DFT results

amorphous SiO2 with 4.1 Si-CH3 groups/nm², C atom (in a molecule with no bond to the surface; bonded to H and 2 C) of intact adsorbed hexafluoroacetylacetone (enol), coverage 0.69 per nm²; r2SCAN ΔSCF on r2SCAN+rVV10 geometries (remark: its lab check passed, but had no case like this; one small patch, and a learned potential made the glass; at best metastable, as a reacted form is lower); C 1s XPS peak position on a binding-energy scale zeroed at the adsorbate-free surface's vacuum level and calibrated with one measured line: 290.50 eV
clean Mo(110), C atom (bonded to H, 2 C and Ru, and to Mo of the surface; one of 2 alike) of intact adsorbed RuCp2, coverage 0.89 per nm²; PBEsol ΔSCF on r2SCAN+rVV10 geometries (remark: its lab check passed, but had no case like this; partly dissociated, with a bond stretched by over 18%); C 1s core-electron binding energy (CEBE) from EF on a scale anchored to one measured line: 284.46 eV
a-Al2O3 (7.2 F/nm²), C atom (bonded to 3 H and C; C-C 1.54 Å; one of 2 alike) of intact adsorbed AlEt3, coverage 0.90 per nm²; PBEsol ΔSCF on r2SCAN+rVV10 geometries (remark: its lab check passed, but had no case like this; one small patch, and a learned potential made the glass; the surface is metastable, as it has a lower form; partly dissociated, with a bond stretched by over 18%; a bond of the surface opens); C 1s XPS peak position on a binding-energy scale zeroed at the adsorbate-free surface's vacuum level and calibrated with one measured line: 290.35 eV
O-precovered Ru(0001) (0.25 ML, hcp sites, 2×2), C atom (bonded to 3 H and C; one of 3 alike) of intact adsorbed GaEt3, coverage 0.99 per nm²; PBEsol ΔSCF on r2SCAN+rVV10 geometries (remark: its lab check passed, but had no case like this; at best metastable, as a reacted form is lower); C 1s core-electron binding energy (CEBE) from EF on a scale anchored to one measured line: 283.89 eV
clean Ir(111), C atom (bonded to 3 H and C; one of 2 alike) of intact adsorbed AlMe2(OiPr), coverage 0.98 per nm²; RPBE ΔSCF on r2SCAN+rVV10 geometries (remark: its lab check passed, but had no case like this; partly dissociated, with a bond stretched by over 18%); C 1s core-electron binding energy (CEBE) from EF on a scale anchored to one measured line: 284.39 eV
Si(100)-(2×1), with one OH and one H on each dimer, and every OH on the same side of the row, C atom (in C2H6N; bonded to 3 H and N; one of 2 alike) of reacted Sn(NMe2)4 (split into C6H19N3Sn (with H from the slab, on Si) and C2H6N (on Si)), coverage 0.85 per nm²; HSE06 ΔSCF on r2SCAN+rVV10 geometries (remark: its lab check passed, but had no case like this; other products may be lower); C 1s XPS peak position on a binding-energy scale zeroed at the adsorbate-free surface's vacuum level and calibrated with one measured line: 290.02 eV
hydroxylated monoclinic HfO2(-111), with 2.3 terminal OH and 2.3 bridging OH per nm², C atom (in C8H11O2Si; bonded to H and 2 C; one of 5 alike) of the adsorbed product of the step O-H* + SiPh(OMe)3 → O-SiPh(OMe)2* + MeOH, coverage 0.76 per nm²; PBEsol ΔSCF on r2SCAN+rVV10 geometries (remark: its lab check passed, but had no case like this; the product may have lower forms); C 1s XPS peak position on a binding-energy scale zeroed at the adsorbate-free surface's vacuum level and calibrated with one measured line: 289.61 eV